Calculated properties

compound; space group; method; net magnetic moment [μB/atom]
GaTi36O18 (gallium titanium oxide); P3m1, trigonal; r²SCAN; 0.00
NaRh2B2; Fddd; r²SCAN; 0.00
Rb4NaVWO4F8; Cm, monoclinic; r2SCAN+rVV10; 0.00
Cr2Te4O11; P21/c; r²SCAN; 0.00